DFT results

When a C atom (in C6H18N3Sn; bonded to 3 H and N; one of 6 alike) of the adsorbed product of the step O-H* + Sn(NMe2)4 → O-Sn(NMe2)3* + HNMe2 on Ge(100)-(2×1), with one OH and one H on each dimer, and every OH on the same side of the row (coverage 0.78 per nm²) is calculated with r2SCAN ΔSCF on r2SCAN+rVV10 geometries (remark: not checked against measurements; the product may have lower forms), the C 1s binding energy shift with respect to C bound to 3 H and one N in gas-phase TDMASn is -0.66 eV, the initial-state contribution to the C 1s core-level shift relative to C bonded to 3 H and N in gas-phase Sn(NMe2)4 is 0.58 eV and the final-state (screening) part of the C 1s shift relative to C bonded to 3 H and N in gaseous Sn(NMe2)4 is -1.24 eV.

We ran r2SCAN ΔSCF on r2SCAN+rVV10 geometries on a C atom (bonded to 2 H, N and C; one of 2 alike) of intact adsorbed SiH3(NEt2) on pristine (010) facet of Pnma NiSi (smallest lattice constant b) (θ = 0.89 nm⁻²) (remark: not checked against measurements; the thin slab distorts; the surface is metastable, as it has a lower form) and found that its core-level C 1s binding-energy shift (relative to C bonded to 2 H, N and C in gaseous SiH3(NEt2), after adding the adsorbate-free surface's work function) is -0.71 eV, its initial-state part of the C 1s shift (relative to C bonded to 2 H, N and C in gaseous SiH3(NEt2), after adding the adsorbate-free surface's work function) is 1.56 eV and its final-state (screening) part of the C 1s shift (relative to C bonded to 2 H, N and C in gaseous SiH3(NEt2), after adding the adsorbate-free surface's work function) is -2.27 eV.

When the reaction Hf(CH3)2Cp2(g) + 1/2 Si2H6(g) → HfSi(s) + 2 CpH(g) + 1/2 C2H4(g) + 1/2 H2(g) + CH4(g) is calculated with optB88-vdW//rev-vdW-DF2 (remark: this method missed its lab check, putting depositions too far uphill), the E_elec(products) − E_elec(reactants) is 0.63 eV, the Gibbs reaction energy at 200 °C, all gases at 1 bar each is -0.90 eV, the Gibbs reaction energy at 300 °C, all gases at 1 bar each is -1.23 eV and the Gibbs reaction energy at 400 °C, all gases at 1 bar each is -1.54 eV.

When C on P's site next to a vacancy of P in zinc-blende InP [F-43m] (in its lowest form at each charge) is calculated with DFT-HSE06, the formation energy change ΔE_form at the VBM for defect charge +2 and a -1.5% hydrostatic change in cell volume is 14 meV, the formation energy change ΔE_form at the VBM for defect charge +2 and a +1.5% hydrostatic change in cell volume is -23 meV, the change in defect formation energy at -2% biaxial strain in the (001) plane, most favorable orientation, charge state +2, Fermi level at the VBM is 112 meV, the change in defect formation energy at +2% biaxial strain in the (001) plane, most favorable orientation, charge state +2, Fermi level at the VBM is 158 meV, the change in defect formation energy at -1% strain under uniaxial stress along [110] for charge state +2, most favorable orientation, Fermi level at the VBM is 99 meV and the change in defect formation energy at +1% strain under uniaxial stress along [110] for charge state +2, most favorable orientation, Fermi level at the VBM is 32 meV.

When N on O's site next to Zr on Al's site in α-Al2O3 [R-3c] (charge +1, spin 1/2, about C1 symmetry, nucleus: O with 3 Al at 1.85 to 2.01 Å and 1 Zr at 1.97 Å, 4.07 Å from the atom with the most spin) is calculated with DFT-HSE06, the ¹⁷O HFC principal value Aii (lowest in magnitude) is -1.75 MHz, the ¹⁷O principal hyperfine coupling constant (middle by magnitude) is -1.87 MHz, the principal component of A(¹⁷O) with the largest absolute value is -10.8 MHz and the core correction A1c to the ¹⁷O Fermi-contact hyperfine coupling is 2.38 MHz.

We ran PBEsol on HSE06 geometries on substitutional N on the O site adjacent to substitutional N on the O site in MgO (charge +3, spin 1/2, about C2v symmetry, nucleus: N with 1 N at 1.19 Å and 4 Mg at 1.98 to 2.51 Å, part of the defect, 1.19 Å from the atom with the most spin) and found that its isotropic part of the nitrogen-14 hyperfine tensor is 1.81 MHz, its ¹⁴N anisotropic hyperfine constant b (A∥ = a + 2b) is 23.4 MHz, its e²Qq/h (¹⁴N) is 5.52 MHz and its Voronoi spin population of the atom is 0.379 electrons.

We ran DFT-r2SCAN on an O vacancy near the interface of nitrided SiO2 on 4H-SiC(11-20) (layer: amorphous SiO2, distance from interface 1: 2.6 Å, bonded atoms: 2 Si) (remark: one site in one model; one charge is only metastable; a charge may be bound only by the small cell; the same calculation in HSE06 missed its lab check) and found that its defect level (+1/0) above EV of 4H-SiC is -1.67 eV.

We ran PBEsol ΔSCF on r2SCAN geometries on F on S's site next to Ti on Mo's site in 2H-MoS2 [P63/mmc] (2H polytype, at the measured lattice, charge -1, atom: F with 1 Ti at 2.17 Å, 2 Mo at 2.20 Å and 1 S at 2.77 Å, part of the defect) (remark: such values missed their lab check, which had only other elements) and found that its F 1s core-level shift with respect to F_S in the -1 charge state is 1.55 eV.

We ran PBE0-D3(BJ)//ωB97X-D3(BJ) on the gas-phase dissociative ionization e⁻ + W(CO)5(SMe2) → W(CO)5⁺ + Me2S + 2 e⁻ (remark: not checked against measurements) and found that its Eth (thermochemical, 0 K) is 10.01 eV.

We ran RPBE on r2SCAN+rVV10 geometries on a shorted FeCAP made of (001)-oriented Pca21 ZrO2 and (111)-oriented, titanium-terminated TiN electrodes (8 cation planes thick, rock-salt TiN strained to fit the film, abrupt single-domain model, polarization counted from cubic fluorite, with 1/2 N added for each outermost cation at its top interface) (remark: not checked against measurements; a band edge is near the Fermi level in r2SCAN+rVV10, so carriers may spill into the film; electrons in the film probably pin an interface's barrier; such voltages were far off in lab checks, mostly with the wrong sign) and found that its built-in voltage (ΦBn,top − ΦBn,bottom)/q at D = 0 is 0.14 V.

When the splitting of surface-bound NH3 into surface-bound NH2 and one hydrogen adatom on rhodium (211) precovered with methylcyclopentadienyl at an areal density of 1.7 nm⁻² (slab area 1.78 × 10⁻¹⁴ cm² per cell) is calculated with harmonic transition-state theory on rev-vdW-DF2 (remark: this method missed its lab check on clean surfaces' barriers; the layer has a lower arrangement that the search missed; any barrier to entering the layer is left out), the common logarithm of the reaction probability per surface collision from the gas phase at 300 °C, layer blocking not included is -2.1.

We ran DFT-HSE06 on interstitial H in amorphous In-Sc-O with an In/Sc atomic ratio of 5/1 (remark: a learned potential made the glass; not checked against measurements) and found that its σ over sites of the lowest single-hop barrier, proton hopping to another O, charge +1 is 0.26 eV.